Simulation summary

| compound | case | theory | remark | binding energy of F relative to a free F atom (positive if bound), charge state +1 before and after binding [eV] | energy gain on capture of a free F atom (positive if bound), Fermi level at the centre of the a-InGaZnO4 gap [eV] | E_bind of F (isolated-atom reference, positive = stable against loss of the atom), EF at the amorphous InGaZnO4 CBM [eV] |
|---|---|---|---|---|---|---|
| Sn replacing Ga, with added F, close to the interface of the a-SiO2/a-InGaZnO4 heterostructure, model no. 2 | 2.5 Å into the amorphous InGaZnO4 from interface 1 | HISS | one site in one model; includes a wider rearrangement of the stack; not checked against measurements | -0.99 | 2.39 | 4.16 |